First-principles data

We ran DD-RSH-CAM on N on Te's site in Mg3CdTe4 [P-43m] (an ordered alloy) and found that its nearest-neighbour N–Mg distance, charge state -1 is 2.03 Å and its off-center distance of the N dopant, charge state -1 is 0.08 Å.